DFT results

r²SCAN+rVV10 gives the reaction O2 → O* + O* (dissociative adsorption) on Ir(111) clean surface (1.02 nm² surface cell) a TS bond length of the O–O bond that is cleaved of 1.67 Å and a lower bound on the size of the imaginary frequency along the reaction coordinate at the TS of 468 cm-1.